Relaxed structures from a DFT study of HCOOH adsorbed on Ru(0001) precovered with 0.6 cymene per nm²

They can include metastable forms and reference structures, such as a clean host or a free molecule. Learned potentials proposed many of the starting structures, and made any amorphous part.

A slab (C11H16O2Ru100), relaxed in rev-vdW-DF2 with the first 50 atoms held:
129
Lattice="13.5531 0 0 -6.7765 11.7373 0 0 0 25" pbc="T T F"
Ru 0 1.565 6
Ru 2.711 1.565 6
Ru 5.421 1.565 6
Ru 8.132 1.565 6
Ru 10.842 1.565 6
Ru -1.355 3.912 6
Ru 1.355 3.912 6
Ru 4.066 3.912 6
Ru 6.777 3.912 6
Ru 9.487 3.912 6
Ru -2.711 6.26 6
Ru 0 6.26 6
Ru 2.711 6.26 6
Ru 5.421 6.26 6
Ru 8.132 6.26 6
Ru -4.066 8.607 6
Ru -1.355 8.607 6
Ru 1.355 8.607 6
Ru 4.066 8.607 6
Ru 6.776 8.607 6
Ru -5.421 10.955 6
Ru -2.711 10.955 6
Ru 0 10.955 6
Ru 2.711 10.955 6
Ru 5.421 10.955 6
Ru 1.355 0.782 8.138
Ru 4.066 0.782 8.138
Ru 6.777 0.782 8.138
Ru 9.487 0.782 8.138
Ru 12.198 0.782 8.138
Ru 0 3.13 8.138
Ru 2.711 3.13 8.138
Ru 5.421 3.13 8.138
Ru 8.132 3.13 8.138
Ru 10.843 3.13 8.138
Ru -1.355 5.477 8.138
Ru 1.355 5.477 8.138
Ru 4.066 5.477 8.138
Ru 6.777 5.477 8.138
Ru 9.487 5.477 8.138
Ru -2.711 7.825 8.138
Ru 0 7.825 8.138
Ru 2.711 7.825 8.138
Ru 5.421 7.825 8.138
Ru 8.132 7.825 8.138
Ru -4.066 10.172 8.138
Ru -1.355 10.172 8.138
Ru 1.355 10.172 8.138
Ru 4.066 10.172 8.138
Ru 6.777 10.172 8.138
Ru -5.425 10.957 10.25
Ru 0.003 1.559 10.283
Ru 2.713 1.568 10.276
Ru 5.427 1.569 10.285
Ru 8.135 1.566 10.277
Ru 10.845 1.565 10.281
Ru -1.351 3.913 10.276
Ru 1.356 3.912 10.267
Ru 4.063 3.918 10.263
Ru 6.776 3.914 10.288
Ru 9.489 3.918 10.263
Ru -2.708 6.258 10.278
Ru 0.001 6.262 10.273
Ru 2.709 6.261 10.275
Ru 5.422 6.262 10.289
Ru 8.132 6.256 10.289
Ru -4.071 8.606 10.277
Ru -1.352 8.61 10.264
Ru 1.354 8.606 10.269
Ru 4.066 8.607 10.272
Ru 6.78 8.609 10.269
Ru -2.709 10.957 10.276
Ru 0.002 10.951 10.274
Ru 2.704 10.955 10.274
Ru 5.424 10.958 10.278
Ru 6.795 0.778 12.338
Ru 9.481 0.789 12.337
Ru 12.157 0.807 12.346
Ru 5.41 3.126 12.327
Ru 8.152 3.106 12.333
Ru 10.845 3.129 12.34
Ru -0.006 3.158 12.334
Ru 2.71 3.174 12.332
Ru -1.352 5.475 12.342
Ru 1.357 5.473 12.342
Ru 4.04 5.471 12.335
Ru 9.517 5.483 12.334
Ru -2.675 7.8 12.328
Ru 0.001 7.826 12.342
Ru 2.697 7.815 12.332
Ru 5.371 7.817 12.328
Ru 8.164 7.803 12.342
Ru -1.319 10.151 12.329
Ru 1.344 10.173 12.338
Ru 4.021 10.162 12.333
Ru 1.359 0.806 12.385
Ru 4.119 0.808 12.351
Ru 6.777 5.471 12.41
Ru -4.04 10.161 12.352
Ru 6.721 10.157 12.437
H 6.749 3.361 14.385
C 8.086 9.428 14.357
H 4.486 0.643 14.47
C -4.259 10.23 14.495
H 3.979 10.289 14.548
C 6.69 11.432 14.471
C 1.101 0.533 14.551
O 6.801 5.756 14.586
H 8.199 8.352 14.597
C 6.767 9.995 14.577
C -4.383 11.665 14.601
H 12.519 0.18 14.748
H 5.55 8.23 14.699
H -3.376 9.757 14.937
H 0.983 1.538 14.966
C 3.562 0.718 15.112
H 3.323 1.782 15.238
C 5.722 9.154 15.307
O 6.732 3.623 15.384
C 6.767 4.923 15.502
C 4.383 9.853 15.493
H 3.622 9.147 15.852
H 3.904 0.302 16.077
H 4.455 10.687 16.21
H 6.764 5.26 16.552
H 7.179 8.101 16.572
C 6.261 8.697 16.674
H 5.508 8.084 17.193
H 6.487 9.569 17.31

A slab (C11H16O2Ru100), relaxed in rev-vdW-DF2 with the first 50 atoms held:
129
Lattice="13.5531 0 0 -6.7765 11.7373 0 0 0 25" pbc="T T F"
Ru 0 1.565 6
Ru 2.711 1.565 6
Ru 5.421 1.565 6
Ru 8.132 1.565 6
Ru 10.842 1.565 6
Ru -1.355 3.912 6
Ru 1.355 3.912 6
Ru 4.066 3.912 6
Ru 6.777 3.912 6
Ru 9.487 3.912 6
Ru -2.711 6.26 6
Ru 0 6.26 6
Ru 2.711 6.26 6
Ru 5.421 6.26 6
Ru 8.132 6.26 6
Ru -4.066 8.607 6
Ru -1.355 8.607 6
Ru 1.355 8.607 6
Ru 4.066 8.607 6
Ru 6.776 8.607 6
Ru -5.421 10.955 6
Ru -2.711 10.955 6
Ru 0 10.955 6
Ru 2.711 10.955 6
Ru 5.421 10.955 6
Ru 1.355 0.782 8.138
Ru 4.066 0.782 8.138
Ru 6.777 0.782 8.138
Ru 9.487 0.782 8.138
Ru 12.198 0.782 8.138
Ru 0 3.13 8.138
Ru 2.711 3.13 8.138
Ru 5.421 3.13 8.138
Ru 8.132 3.13 8.138
Ru 10.843 3.13 8.138
Ru -1.355 5.477 8.138
Ru 1.355 5.477 8.138
Ru 4.066 5.477 8.138
Ru 6.777 5.477 8.138
Ru 9.487 5.477 8.138
Ru -2.711 7.825 8.138
Ru 0 7.825 8.138
Ru 2.711 7.825 8.138
Ru 5.421 7.825 8.138
Ru 8.132 7.825 8.138
Ru -4.066 10.172 8.138
Ru -1.355 10.172 8.138
Ru 1.355 10.172 8.138
Ru 4.066 10.172 8.138
Ru 6.777 10.172 8.138
Ru 1.352 8.609 10.249
Ru -0.002 1.566 10.273
Ru 2.709 1.565 10.275
Ru 5.42 1.566 10.273
Ru 8.128 1.566 10.27
Ru 10.842 1.565 10.275
Ru -1.356 3.912 10.276
Ru 1.352 3.912 10.283
Ru 4.066 3.919 10.267
Ru 6.778 3.916 10.284
Ru 9.486 3.916 10.262
Ru -2.715 6.261 10.273
Ru 0.004 6.262 10.276
Ru 2.707 6.259 10.278
Ru 5.422 6.258 10.269
Ru 8.129 6.255 10.278
Ru -4.07 8.607 10.277
Ru -1.357 8.605 10.279
Ru 4.066 8.611 10.279
Ru 6.774 8.603 10.271
Ru -5.422 10.956 10.276
Ru -2.716 10.957 10.283
Ru 0.001 10.956 10.278
Ru 2.711 10.95 10.275
Ru 5.421 10.958 10.283
Ru 1.357 0.782 12.339
Ru 4.056 0.806 12.336
Ru 6.777 0.828 12.331
Ru 9.495 0.822 12.332
Ru 12.19 0.783 12.34
Ru -0.005 3.135 12.341
Ru 2.719 3.133 12.341
Ru 5.4 3.105 12.334
Ru 8.151 3.103 12.331
Ru 10.841 3.13 12.341
Ru -1.384 5.449 12.333
Ru 4.072 5.444 12.324
Ru 9.513 5.477 12.333
Ru -2.748 7.801 12.328
Ru 5.448 7.836 12.32
Ru 8.147 7.848 12.332
Ru -4.092 10.172 12.337
Ru 6.778 10.165 12.34
Ru 1.359 5.424 12.354
Ru 6.783 5.468 12.415
Ru -0.031 7.803 12.367
Ru 2.746 7.804 12.397
Ru -1.398 10.196 12.366
Ru 1.359 10.21 12.366
Ru 4.114 10.194 12.354
H -1.786 10.419 14.189
H 6.784 3.288 14.389
C 1.42 7.159 14.414
C 2.649 9.273 14.415
C 2.692 7.833 14.54
C 0.161 7.872 14.527
C 1.407 10.014 14.527
O 6.837 5.69 14.581
C 0.148 9.313 14.6
H 1.398 6.091 14.69
H 3.567 9.821 14.691
H -0.679 7.312 14.938
H 1.477 11.022 14.935
H 3.895 6.097 15
H 4.8 7.636 15.008
C -1.105 10.041 15.061
H 6.501 0.334 15.188
H -2.452 8.313 15.227
C 3.833 7.168 15.264
O 6.813 3.555 15.384
C 6.847 4.858 15.496
C -2.086 9.155 15.835
C -0.825 11.347 15.809
H 4.999 0.085 16.083
H -2.966 9.75 16.119
H 3.692 7.245 16.359
H 6.888 5.195 16.545
H -0.25 11.155 16.729
H -1.617 8.761 16.75

A slab (C11H16O2Ru100), relaxed in rev-vdW-DF2 with the first 50 atoms held:
129
Lattice="13.5531 0 0 -6.7765 11.7373 0 0 0 25" pbc="T T F"
Ru 0 1.565 6
Ru 2.711 1.565 6
Ru 5.421 1.565 6
Ru 8.132 1.565 6
Ru 10.842 1.565 6
Ru -1.355 3.912 6
Ru 1.355 3.912 6
Ru 4.066 3.912 6
Ru 6.777 3.912 6
Ru 9.487 3.912 6
Ru -2.711 6.26 6
Ru 0 6.26 6
Ru 2.711 6.26 6
Ru 5.421 6.26 6
Ru 8.132 6.26 6
Ru -4.066 8.607 6
Ru -1.355 8.607 6
Ru 1.355 8.607 6
Ru 4.066 8.607 6
Ru 6.776 8.607 6
Ru -5.421 10.955 6
Ru -2.711 10.955 6
Ru 0 10.955 6
Ru 2.711 10.955 6
Ru 5.421 10.955 6
Ru 1.355 0.782 8.138
Ru 4.066 0.782 8.138
Ru 6.777 0.782 8.138
Ru 9.487 0.782 8.138
Ru 12.198 0.782 8.138
Ru 0 3.13 8.138
Ru 2.711 3.13 8.138
Ru 5.421 3.13 8.138
Ru 8.132 3.13 8.138
Ru 10.843 3.13 8.138
Ru -1.355 5.477 8.138
Ru 1.355 5.477 8.138
Ru 4.066 5.477 8.138
Ru 6.777 5.477 8.138
Ru 9.487 5.477 8.138
Ru -2.711 7.825 8.138
Ru 0 7.825 8.138
Ru 2.711 7.825 8.138
Ru 5.421 7.825 8.138
Ru 8.132 7.825 8.138
Ru -4.066 10.172 8.138
Ru -1.355 10.172 8.138
Ru 1.355 10.172 8.138
Ru 4.066 10.172 8.138
Ru 6.777 10.172 8.138
Ru -0.006 1.562 10.264
Ru 2.705 1.566 10.272
Ru 5.42 1.57 10.274
Ru 8.133 1.573 10.268
Ru 10.84 1.568 10.272
Ru -1.354 3.917 10.274
Ru 1.356 3.914 10.276
Ru 4.064 3.912 10.275
Ru 6.775 3.914 10.284
Ru 9.487 3.917 10.282
Ru -2.716 6.257 10.258
Ru 0.001 6.268 10.275
Ru 2.709 6.265 10.272
Ru 5.425 6.259 10.269
Ru 8.126 6.262 10.277
Ru -4.071 8.608 10.279
Ru -1.345 8.603 10.285
Ru 1.353 8.609 10.261
Ru 4.061 8.605 10.291
Ru 6.775 8.608 10.251
Ru -5.426 10.949 10.279
Ru -2.712 10.954 10.282
Ru -0.007 10.958 10.277
Ru 2.706 10.966 10.285
Ru 5.42 10.96 10.277
Ru 1.362 0.812 12.33
Ru 4.064 0.778 12.337
Ru 6.767 0.798 12.334
Ru 9.482 0.811 12.329
Ru 12.198 0.829 12.328
Ru -0.002 3.123 12.337
Ru 2.717 3.126 12.341
Ru 5.416 3.134 12.339
Ru 8.134 3.133 12.343
Ru 10.849 3.123 12.342
Ru -1.359 5.438 12.323
Ru 1.359 5.416 12.327
Ru 4.042 5.446 12.33
Ru 9.515 5.439 12.339
Ru -2.69 7.814 12.323
Ru -4.03 10.193 12.346
Ru -1.388 10.206 12.325
Ru 1.352 10.232 12.348
Ru 4.056 10.222 12.338
Ru 6.772 5.432 12.355
Ru -0.023 7.777 12.422
Ru 2.72 7.783 12.379
Ru 5.4 7.812 12.352
Ru 8.186 7.807 12.435
Ru 6.778 10.199 12.387
C 1.253 8.28 14.142
C 6.859 7.125 14.372
H 2.282 7.801 14.372
H 3.724 10.17 14.42
O 0.189 7.662 14.54
H -2.585 7.933 14.456
C 5.656 7.938 14.488
C 8.272 9.119 14.461
O 1.352 9.668 14.545
H 6.739 6.054 14.623
C 8.183 7.683 14.577
C 5.795 9.376 14.585
C 7.093 9.966 14.55
H 9.349 5.891 14.725
H -4.327 9.596 14.733
H 0.451 9.923 14.85
H 4.781 7.477 14.957
H -6.332 10.973 14.955
C 4.632 10.182 15.086
C 9.227 6.842 15.304
H 4.898 11.234 15.252
C -2.962 7.505 15.419
H -2.197 6.789 15.746
H 4.244 9.747 16.025
H -2.978 8.35 16.128
H 7.787 5.88 16.659
C 8.721 6.457 16.705
H 9.472 5.845 17.225
H 8.537 7.361 17.308

A slab (C11H16O2Ru100), relaxed in rev-vdW-DF2 with the first 50 atoms held:
129
Lattice="13.5531 0 0 -6.7765 11.7373 0 0 0 25" pbc="T T F"
Ru 0 1.565 6
Ru 2.711 1.565 6
Ru 5.421 1.565 6
Ru 8.132 1.565 6
Ru 10.842 1.565 6
Ru -1.355 3.912 6
Ru 1.355 3.912 6
Ru 4.066 3.912 6
Ru 6.777 3.912 6
Ru 9.487 3.912 6
Ru -2.711 6.26 6
Ru 0 6.26 6
Ru 2.711 6.26 6
Ru 5.421 6.26 6
Ru 8.132 6.26 6
Ru -4.066 8.607 6
Ru -1.355 8.607 6
Ru 1.355 8.607 6
Ru 4.066 8.607 6
Ru 6.776 8.607 6
Ru -5.421 10.955 6
Ru -2.711 10.955 6
Ru 0 10.955 6
Ru 2.711 10.955 6
Ru 5.421 10.955 6
Ru 1.355 0.782 8.138
Ru 4.066 0.782 8.138
Ru 6.777 0.782 8.138
Ru 9.487 0.782 8.138
Ru 12.198 0.782 8.138
Ru 0 3.13 8.138
Ru 2.711 3.13 8.138
Ru 5.421 3.13 8.138
Ru 8.132 3.13 8.138
Ru 10.843 3.13 8.138
Ru -1.355 5.477 8.138
Ru 1.355 5.477 8.138
Ru 4.066 5.477 8.138
Ru 6.777 5.477 8.138
Ru 9.487 5.477 8.138
Ru -2.711 7.825 8.138
Ru 0 7.825 8.138
Ru 2.711 7.825 8.138
Ru 5.421 7.825 8.138
Ru 8.132 7.825 8.138
Ru -4.066 10.172 8.138
Ru -1.355 10.172 8.138
Ru 1.355 10.172 8.138
Ru 4.066 10.172 8.138
Ru 6.777 10.172 8.138
Ru -1.357 8.609 10.248
Ru -0.001 1.567 10.276
Ru 2.709 1.565 10.271
Ru 5.415 1.567 10.264
Ru 8.132 1.568 10.28
Ru 10.842 1.564 10.273
Ru -1.355 3.912 10.284
Ru 1.355 3.916 10.277
Ru 4.07 3.917 10.268
Ru 6.775 3.916 10.281
Ru 9.483 3.913 10.269
Ru -2.707 6.261 10.28
Ru -0.003 6.262 10.275
Ru 2.707 6.26 10.26
Ru 5.422 6.255 10.279
Ru 8.125 6.262 10.275
Ru -4.07 8.605 10.284
Ru 1.352 8.612 10.274
Ru 4.066 8.606 10.281
Ru 6.775 8.606 10.265
Ru -5.427 10.961 10.283
Ru -2.709 10.958 10.278
Ru 0.001 10.951 10.275
Ru 2.709 10.956 10.284
Ru 5.418 10.956 10.275
Ru 1.343 0.806 12.335
Ru 4.068 0.833 12.329
Ru 6.784 0.82 12.329
Ru 9.481 0.785 12.341
Ru 12.198 0.782 12.34
Ru 0.007 3.134 12.341
Ru 2.715 3.129 12.345
Ru 5.409 3.111 12.335
Ru 8.144 3.109 12.332
Ru 10.839 3.136 12.34
Ru 1.39 5.446 12.331
Ru 9.49 5.448 12.321
Ru 4.046 5.476 12.333
Ru 2.751 7.812 12.327
Ru 5.412 7.845 12.333
Ru 8.1 7.832 12.32
Ru 4.07 10.165 12.341
Ru 6.755 10.17 12.336
Ru -1.355 5.426 12.354
Ru 6.779 5.479 12.418
Ru -2.738 7.807 12.362
Ru 0.041 7.803 12.406
Ru -4.11 10.198 12.365
Ru -1.351 10.211 12.364
Ru 1.4 10.195 12.356
H -4.481 10.412 14.202
H 4.952 4.426 14.403
C -1.289 7.158 14.411
C -0.039 9.258 14.412
C -0.01 7.819 14.549
C -2.543 7.883 14.522
C -1.275 10.012 14.525
O 7.029 5.624 14.589
C -2.539 9.325 14.602
H -1.322 6.09 14.687
H 0.883 9.799 14.688
H -3.387 7.332 14.937
H -1.194 11.019 14.932
H 1.178 6.077 15.049
H 3.832 0.359 15.132
H 2.086 7.612 15.057
C -3.782 10.066 15.07
C 1.112 7.151 15.299
H 8.423 8.345 15.311
O 5.184 4.558 15.399
C 6.313 5.207 15.508
C -3.489 11.39 15.78
C -4.744 9.199 15.89
H 2.341 0.138 16.054
H -5.612 9.803 16.19
H 0.95 7.24 16.389
H 6.611 5.373 16.556
H -2.901 11.221 16.697
H -4.247 8.821 16.798
